Simulation summary

Compound  Space group  Case  Functional  Average volume per atom [Å3/atom]
Ag4PtAu  No. 164  4:4 superlattice  EAM (force field)  16.3